Calculated properties

At the SevenNet-0 (machine-learned potential) level, SrAu2Ga in R-3m shows a G_VRH of 16.77 GPa, a Young's modulus E in the Hill approximation of 45.90 GPa, a C11 of 86.99 GPa, a C12 of 52.31 GPa, a C13 of 45.42 GPa and a C33 of 68.94 GPa.
At the PET-OMAD-S (machine-learned potential) level, copper mercury lead telluride (Cu2HgPbTe4) in I-42m shows a G_VRH of 13.35 GPa, a Young's modulus E in the Hill approximation of 36.57 GPa, a C11 of 57.92 GPa, a C12 of 41.12 GPa, a C13 of 41.11 GPa and a C33 of 58.68 GPa.
According to PET-OMAD-S (machine-learned potential), Hg2Zn2SeS3 in C2 has a G_VRH of 22.87 GPa, a Young's modulus E in the Hill approximation of 61.33 GPa, a highest phonon frequency at q = 0 for the cell used in the calculation of 310.6 cm⁻¹, an enthalpy of mixing ΔH_mix from the I-42d end members HgZnS2 and HgZnSe2 of 3.544 meV/atom, a ν (Hill average) of 0.341 and a longitudinal sound velocity vl (polycrystalline) of 3.833 km s⁻¹.
At the MACE-MPA-0+D3(BJ) (machine-learned potential) level, Zn2Ge3O8 in C2/m shows a G_VRH of 48.58 GPa, a Young's modulus E in the Hill approximation of 131.2 GPa, a ν (Hill average) of 0.350, a longitudinal sound velocity vl (polycrystalline) of 6.068 km s⁻¹, a vt (polycrystal) of 2.915 km s⁻¹ and a Debye temperature from elastic constants of 443.5 K.